r2SCAN run on Ag4CrNi3O8 in R-3m finished: calculated k-mesh bandgap (can be wider than the actual bandgap, values under 0.1 eV given as 0) = 0.00 eV
PBE run on Mg2CrTl5B2 in P4/mbm finished: calculated k-mesh bandgap (can be wider than the actual bandgap, values under 0.1 eV given as 0) = 0.00 eV
r2SCAN run on Au2Ni2V2O11 in C2/m finished: calculated k-mesh bandgap (can be wider than the actual bandgap, values under 0.1 eV given as 0) = 0.00 eV
r2SCAN run on ScCo2NbO6 in R3 finished: calculated k-mesh bandgap (can be wider than the actual bandgap, values under 0.1 eV given as 0) = 1.38 eV
r2SCAN run on RbLi6VO6 in R-3m finished: calculated k-mesh bandgap (can be wider than the actual bandgap, values under 0.1 eV given as 0) = 2.03 eV
PBE run on Ni3As2SnP5 in P2_1/m finished: calculated k-mesh bandgap (can be wider than the actual bandgap, values under 0.1 eV given as 0) = 0.00 eV
PBE+U run on Pb2CdV6O18 in R3m finished: calculated k-mesh bandgap (can be wider than the actual bandgap, values under 0.1 eV given as 0) = 1.91 eV
r2SCAN run on Ba3Ta2CrO9 in C2/m finished: calculated k-mesh bandgap (can be wider than the actual bandgap, values under 0.1 eV given as 0) = 0.30 eV
r2SCAN run on Li2Mn2SnO6 in Cmce finished: calculated k-mesh bandgap (can be wider than the actual bandgap, values under 0.1 eV given as 0) = 1.91 eV
PBE+U run on EuReNO2 in I4/mcm finished: calculated k-mesh bandgap (can be wider than the actual bandgap, values under 0.1 eV given as 0) = 0.00 eV
r2SCAN run on K2CrAs2O8 in Pba2 finished: calculated k-mesh bandgap (can be wider than the actual bandgap, values under 0.1 eV given as 0) = 0.61 eV